transition-state theory on rev-vdW-DF2//r²SCAN+rVV10 run on amorphous SiO2 with 4.1 OH per nm², reaction [C2H3O2]* + Zr(NMe2)4 → NMe2* + [C2H3O2]Zr(NMe2)3 (Zr(NMe2)4 = tetrakis(dimethylamido)zirconium) at a full inhibitor layer of acetic acid (bound by AcOH + OH* → C2H3O2* + H2O; 3.4 per nm²), less one molecule per cell,, 1.45 nm² cell, gas at 10 Pa (remark: not checked against measurements; an unconfirmed saddle; one patch of a glass that a learned potential made; the slab has a lower form; with estimated vibrations) finished: log10 of the rate constant of the reaction from the adsorbed state in s⁻¹ (250 °C) = 9.6
transition-state theory on rev-vdW-DF2//r²SCAN+rVV10 run on amorphous Si₃N₄ with 4.3×10¹⁴ cm⁻² NH₂ and 4.3×10¹⁴ cm⁻² NH, reaction [C11H19O2]* + MoCl5 → Cl* + [C11H19O2]MoCl4 at a full inhibitor layer of 2,2,6,6-tetramethyl-3,5-heptanedione (enol) (bound by Hthd + NH2* → C11H19O2* + NH3; 1.7 per nm²), less one molecule per cell,, 1.16 nm² supercell, gas pressure 10 Pa (remark: not checked against measurements; a higher saddle may lie on the way; from a constrained structure, not a true saddle; its edge-sharing tetrahedra may be unusually reactive; one patch of a glass that a learned potential made; the adsorbed precursor is ionized, so this holds only at about one per cell; the reference layer relaxed to a lower form; the slab has a lower form; with estimated vibrations) finished: log10 of the rate constant of the reaction from the adsorbed state in s⁻¹ (400 °C) = -14.5